PBE predicts that cubic La₃Sn (Pm3̄m, cubic) has an energy of formation of -0.49 eV per atom.